Within DLPNO-CCSD(T)/CBS//B3LYP-D4 plus ωB97M-V/SMD solvation with no outer waters and a literature proton hydration energy, [AlCl(H2O)5]2+ = [AlCl(OH)(H2O)4]+ + H+ (aqueous) (remark: the same calculation in ωB97M-V/SMD missed its lab check; the method's mean absolute error on like measurements is 4.4 log units) is found to have a negative base-10 logarithm of the acid dissociation constant at 25 °C of 0.4.
Within HSE06 on r2SCAN geometries, an O atom (neighbours Zn at 1.95 Å (which has 4 O), Zn at 1.97 Å (4 O), In at 2.21 Å (4 O), In at 2.49 Å (5 O); 3.15 Å from the defect) at an O vacancy (charge +1; the missing O was bonded to 1 In and 2 Zn; nearest metals Zn at 1.7 Å, In at 1.9 Å, Zn at 2.3 Å, In at 3.3 Å and Zn at 3.3 Å) in a-InGaZnO4 (cooling rate 270 K/ps) (remark: a learned potential made the glass; it may ionize in a larger cell; this form is never the stable one in HSE06) is found to have a s-channel spin population in the atom's projector augmented-wave sphere of 0.010 electrons and an atomic p spin population (PAW sphere) of 0.082 electrons.
The mean line of the regular Si atoms inside the Si in a stack of Si3N4 film on the Si(111) substrate was studied in HSE06 ΔSCF (remark: one small model of the interface), where its BE(Si 2p) from the valence-band edge E_V of Si after calibration against a single measured line equals 99.15 eV.
Within ωB97X-D3(BJ), gaseous PtF2⁻ (doublet, anion of: platinum difluoride) is found to have a harmonic vibrational wavenumber (mode 1 of 4, in increasing order) of 132 cm-1, a harmonic vibrational wavenumber (mode 2 of 4, in increasing order) of 136 cm-1, a harmonic vibrational wavenumber (mode 3 of 4, in increasing order) of 534 cm-1 and a harmonic vibrational wavenumber (mode 4 of 4, in increasing order) of 557 cm-1.
Within ωB97M-V//r2SCAN+rVV10, the reaction [C5H6N]* + Ru(tmm)(CO)3 → [C5H6N]Ru(tmm)(CO)2* + CO (Ru(tmm)(CO)3 = tricarbonyl(trimethylenemethane)ruthenium) at a full inhibitor layer of pyridine (bound by pyridine + H* → C5H6N*; 1.4 per nm²), less one molecule per cell, on amorphous TiO2 film surface with an areal OH density of 4.1/nm² (1.46 nm² surface unit cell) (remark: not checked against measurements; an unconfirmed saddle; one patch of a glass that a learned potential made) is found to have a transition-state energy referenced to the reactants at infinite separation of 1.16 eV and an activation barrier relative to the adsorbed state of 1.85 eV.
Within r2SCAN+rVV10, one Sn atom on free-standing monolayer 1H-WS2 with two neighbouring empty S columns (where it lands, in a periodic sheet of 77 atoms) is found to have an energy of the highest occupied state referenced to the atom-side vacuum level of -5.62 eV and an energy of the lowest unoccupied state referenced to the atom-side vacuum level of -4.90 eV.
Within r2SCAN+rVV10, the reaction Si-O + H2 → Si-H + H-O of one molecule with one Si-O bond in a-SiO2 (one 1.63 Å bond taken as typical, in a 142° Si–O–Si linkage with 4 O on the attacked Si and 2 Si on the leaving-group O, reactant state with the molecule nearby) (remark: a learned potential made the glass) is found to have an atoms-in-molecules (AIM) charge on the Si undergoing attack of 3.28 e, a Bader charge q(O) of the leaving atom of -1.63 e, a Bader charge on the attacking H atom of the molecule of -0.01 e and a Bader charge of the transferred hydrogen of 0.01 e.
In experiments on AgZn (Pm-3m), a = 3.162 Å (CsCl type (B2)). Within RPBE, beta′-AgZn (space group Pm-3m) is found to have a lattice parameter a of 3.228 Å.
An O atom (bonded to 2 In and 2 Zn; 2.75 Å from the defect) at an O vacancy holding one H (charge -1; as H on metal; the missing O was bonded to 2 In and 2 Zn; nearest metals Zn at 1.8 Å, In at 2.0 Å, In at 2.3 Å, Zn at 2.4 Å and Zn at 3.3 Å) in a-InZnO (In:Zn = 1:3) was studied in r2SCAN (remark: not checked against measurements; a learned potential made the glass; it may ionize in a larger cell; metals trap two of the electrons, and in HSE06 such forms are almost never as stable as charge +1; without the cell's charged background, about 0.2 eV higher per unit of positive charge; with the core hole its sign may differ), where its initial-state O 1s core-level binding energy shift relative to the O average in the defect-free film equals 0.06 eV and its initial-state chemical shift of the O 1s XPS binding energy from the same atom's defect-free value equals -0.08 eV.
The reaction O-H* + Ru(EtCp)2 → O-Ru(EtCp)* + EtCpH (Ru(EtCp)2 = bis(ethylcyclopentadienyl)ruthenium) on amorphous Ta2O5 film surface with an areal OH density of 4.7/nm² (1.27 nm² surface unit cell) was studied in rev-vdW-DF2//r2SCAN+rVV10 (remark: r2SCAN+rVV10 missed its lab check on barriers; one patch of a glass that a learned potential made; the slab has a lower form), where its activation barrier relative to the adsorbed state equals 1.47 eV and its transition-state energy referenced to the reactants at infinite separation equals 0.27 eV.
CH3C(CH2)NCCH2(a) → CH3C(CH)NCCH2(a) + H(a) on the Si-terminated (111) face of CoSi2 was studied in r2SCAN+rVV10//rev-vdW-DF2 (remark: not checked against measurements), where its energy of reaction with all species adsorbed separately equals -0.35 eV.
Within rev-vdW-DF2, a 3-layer stack of GaS in AbbA BccB CbbC stacking (registry given bottom first, anions in caps) (remark: not checked against measurements) is found to have an E_VBM − E_vac (top side) of -6.006 eV and an E_CBM − E_vac (top side) of -4.151 eV.
Within LDA on r2SCAN+rVV10 geometries, a free-standing Hf0.5Zr0.5O2 slab (parent phase: polar orthorhombic Pca21, orientation: (111), cation layers: 5) ([001] polar axis, Hf and Zr on alternating atomic planes, H2O adsorbed on both surfaces at 1 per 45 Å² each) (remark: the same calculation in r2SCAN+rVV10 missed its lab check; includes the effect of the field from its faces' net charge) is found to have a binding energy per adsorbed H2O relative to the pristine film (negative for favorable binding) of -2.011 eV.
P at the Σ5 (210)[001] symmetric tilt grain boundary in fcc Ir (most stable interstitial site, one solute atom per 0.83 nm²) was studied in r2SCAN (remark: this method missed its lab check), where its E_seg relative to a substitutional site in bulk Ir (negative if bound) equals -2.01 eV.
Within LAK on r2SCAN geometries, a Ga atom (bonded to 5 O; 3.44 Å from the defect) at an O vacancy holding two H (charge 0; as two H on metals; the missing O was bonded to 3 Ga; nearest metals Ga at 1.8 Å, Ga at 1.8 Å, Ga at 2.5 Å, Ga at 3.1 Å and Ga at 3.5 Å) in amorphous Ga2O3 (remark: such values missed their lab check; a learned potential made the glass) is found to have a ⁷¹Ga quadrupolar coupling constant C_Q of 14.0 MHz.
AbA-BcB-CaC-AbA-BcB stacked MoS2 with layer number N = 5 (registry given bottom first, anions in caps) was studied in rev-vdW-DF2 with spin-orbit coupling (remark: not checked against measurements), where its vacuum-aligned VBM at Γ (upper-side vacuum) equals -5.620 eV, its fraction of the VBM state localized on layer 1 from the bottom equals 1 %, its fraction of the VBM state localized on layer 2 from the bottom equals 7 %, its fraction of the VBM state localized on layer 3 from the bottom equals 28 %, its fraction of the VBM state localized on layer 4 from the bottom equals 47 % and its fraction of the VBM state localized on layer 5 from the bottom equals 18 %.
the fragmentation of Ta(CH3CH(CH2)CH3)Cl4 into TaCl4 and CH3CH(CH2)CH3 (all adsorbed) on the aluminum-terminated (110) facet of Al3Ta was studied in harmonic transition-state theory on r2SCAN+rVV10//rev-vdW-DF2 (remark: the same calculation in rev-vdW-DF2 missed its lab check on barriers; the program warned about an electronic state), where its log10 of the site-normalized backward rate constant in s⁻¹ at unit coverages, 300 °C equals -2.2.
the gas-phase dissociative ionization e⁻ + ZrCl(OMe)2 → Zr(OMe)2 + Cl⁺ + 2 e⁻ was studied in PBE0-D3(BJ)//ωB97X-D3(BJ) (remark: not checked against measurements; a ground state's spin is unsure), where its 0 K thermochemical threshold energy equals 18.43 eV.
the gas-phase reaction WF4 + NH3 → WF3(NH2) + HF was studied in ωB97M(2)//PBE0-D3(BJ) (remark: not checked against measurements; the barrier from the reactants' complex may be much higher), where its ΔH‡ (298 K), one step, relative to separated reactants equals 63.0 kJ/mol.
Within RPBE//rev-vdW-DF2, HiPr-amd adsorbed on Al-terminated θ-CuAl2(001) (HiPr-amd: N,N'-diisopropylacetamidine) (remark: the same calculation in rev-vdW-DF2 missed its lab check) is found to have an adsorption energy E_ads (negative = bound) of -0.01 eV and a formation energy relative to CH4(g), NH3(g) and H2(g) of 8.24 eV.
the gas-phase dissociative ionization e⁻ + Htfac → tfac⁺ (rearranged) + H + 2 e⁻ (parent molecule: trifluoroacetylacetone (enol), tfac: the neutral radical of the trifluoroacetylacetonato ligand) was studied in r2SCAN-D4//ωB97X-D3(BJ), where its 0 K thermochemical threshold energy equals 12.94 eV.
an unsupported (010) nanosheet comprising 6 cationic layers of m-HfO2 (P21/c) (1 O per face in a 26 Å² surface unit cell, each replaced with 2 F) was studied in one-shot HSE06 on r2SCAN+rVV10 orbitals and geometries (remark: not checked against measurements; the k-mesh can miss a band edge), where its electron affinity from the bulk CBM, averaged over both surfaces equals 3.30 eV.
Within HSE06, an O vacancy near the interface of SiO2 on the polar faces of 4H-SiC (3.1 Å into the amorphous SiO2 from interface 1, the Si face, (0001), of 4H-SiC against SiO2, at a site bonded to 2 Si) (remark: one site in one model; a metastable level; this method missed its lab check) is found to have a vertical transition level for charge +2 to +1 above the VBM of 4H-SiC of 3.32 eV, a Franck-Condon relaxation energy in charge state +1 after the vertical transition from +2 of 2.17 eV and a mass-weighted displacement ΔQ between charge states +2 and +1 of 3.6 amu^½ Å.
P segregated at the Σ7 (21-30)[0001] symmetric tilt grain boundary in hcp Ru (0.61 nm² per solute atom) was studied in r2SCAN (remark: not checked against measurements; the host has moments that may be an artifact), where its E(solute at its most stable site on either fracture surface) − E(solute on a substitutional site in bulk Ru) equals -3.25 eV.
Within ωB97M-V without VV10//ωB97X-D3(BJ), gaseous InMe(OH)2 (name: dihydroxo(methyl)indium) (remark: not checked against measurements) is found to have a rotationally averaged electronic polarisability in the static limit of 8.43 Å³.
Within rev-vdW-DF2//r2SCAN+rVV10, the reaction MoCp2H2 → MoH(C5H5)2* + H* (MoCp2H2 = bis(cyclopentadienyl)dihydridomolybdenum) at a full inhibitor layer of acetylacetone (enol) (bound by Hacac → C5H7O2* + ½ H2; 2.7 per nm²) on clean (110) surface of tungsten (1.48 nm² surface unit cell) (remark: not checked against measurements; a higher saddle may lie on the way; from a constrained structure, not a true saddle; other bonds change too; the inhibitors move aside, over an unknown barrier; the top may be a constrained point on the way into the layer) is found to have a transition-state energy referenced to the reactants at infinite separation of 2.44 eV and a TS energy on the inhibited surface relative to that on the uninhibited surface, each at its best site of 6.91 eV.
An O atom (bonded to 2 Ga and 1 Zn; 3.67 Å from the defect) at an O vacancy holding one H (charge -1; as H on metal; the missing O was bonded to 3 Ga; nearest metals Ga at 1.3 Å, Ga at 2.0 Å, Ga at 2.4 Å, Ga at 3.0 Å and Ga at 3.5 Å) in amorphous Ga-Zn oxide (Ga:Zn = 5:1) was studied in LAK on r2SCAN geometries (remark: such values missed their lab check; a learned potential made the glass; metals trap two of the electrons, and in HSE06 such forms are almost never as stable as charge +1), where its ¹⁷O quadrupolar coupling constant C_Q equals 4.53 MHz.
CaZrO3 with the ilmenite structure (relaxed to zero stress, R-3 symmetry) was studied in r2SCAN+rVV10 (remark: not checked against measurements; the ilmenite-type cell's phonons weren't tested), where its ⟨Ca–X⟩ bond length equals 2.357 Å, its ECN of Ca equals 5.9, its ⟨Zr–X⟩ bond length equals 2.102 Å and its ECN of Zr equals 5.8.
a 2-atom Rh cluster on β-Si3N4(0001) with 6.0 Si-H and 6.0 NH per nm² (lowest form found, including any reaction with the surface) was studied in HSE06+D3(BJ)//r2SCAN+rVV10 (remark: the same calculation in r2SCAN+rVV10 missed its lab check; it reacts with the surface, and a lower structure may well be missing), where its binding energy per atom relative to isolated adatoms (positive = bound) equals 0.48 eV and its per-atom atomisation energy of the adsorbed cluster into gas-phase atoms, leaving the clean slab equals 3.32 eV.
gaseous ZnMe(OSiMe3) (name: methyl(trimethylsiloxo)zinc) was studied in ωB97M-V//ωB97X-D3(BJ), where its carbon 2p content of the orbital vacated by vertical electron removal equals 43 %, its oxygen 2p content of the orbital vacated by vertical electron removal equals 41 %, its hydrogen 1s content of the orbital vacated by vertical electron removal equals 4 % and its RMS radius of the orbital vacated by vertical ionization equals 1.9 Å.
Within ωB97M-V//ωB97X-D3(BJ), the gas-phase dissociative electron attachment e⁻ + MoCp(allyl)(CO) → Mo(allyl)(CO)⁻ + Cp (remark: not checked against measurements; a ground state's spin is unsure) is found to have a 0 K thermochemical threshold energy of 3.81 eV.
Within ωB97M-V/SMD//B3LYP-D4, the third transition state in the aqueous cleavage of the Si-O bond of SiF3-OAs(OH)2 (a cluster model of arsenic-doped oxide) by HF (3 further explicit waters, etchant at 1 mol/L, associative path; at this point: H transfer) is found to have a Si(central)–O(leaving) Wiberg index of 0.49, an IAO-derived charge of the silicon center of 1.98 e and an IAO charge on the leaving O of -0.84 e.